r2SCAN run on Rb4NiO4 [C2/m, No. 12] finished: volume per atom = 20 Å3/atom
r2SCAN run on Lu4SiGeS2 [Cmmm, No. 65] finished: volume per atom = 21 Å3/atom